Crystal & Symmetry & System & Theory & Remark & Theoretical band-gap energy [eV] \\
\hline
BeZn6Se7 & R3m & - & GW (G0W0@r2SCAN) & - & 2.78 \\
TaMoCo$_{10}$ & R$\bar{3}$, No. 148 & - & PBEsol+DMFT & - & 0.00 \\
LaY$_2$B$_6$ & R$\bar{3}$m, No. 166 & under biaxial strain of +2% in the (0001) plane & HSEsol & - & 0.00 \\
RbCrSe$_2$O$_8$ & P$\bar{3}$, No. 147 & - & LC-ωPBE & - & 10.55 \\
In$_5$AlAs$_4$Sb$_2$ & Pmm2, No. 25 & - & HSE06 & - & 0.27 \\
C$_2$N$_2$Se$_4$ & P2$_1$/c, No. 14 & - & HSE06+D3(BJ) & - & 2.75 \\
AgHg$_2$GaTe$_4$ & I$\bar{4}$2m, No. 121 & under biaxial strain of -1.5% in the (001) plane & revPBE0 & - & 1.16 \\
Fe$_4$CoGa$_5$ & P4/mmm, No. 123 & under biaxial strain of -1% in the (001) plane & BEEF-vdW & - & 0.00 \\
Nb3AlN2 & P63/mmc & -3% biaxial strain in the (0001) plane & r2SCAN & - & 0.00 \\
MgSnZn$_2$O$_4$ & Pmm2, No. 25 & - & revM06 & - & 3.61 \\
MnNi2In3 & P4/mmm & at 4.5 GPa & PBEsol+DMFT & - & 0.00 \\
vanadium monoxide (VO) & F$\bar{4}$3m, No. 216 & - & HSE06 & not the ground state & 0.00 \\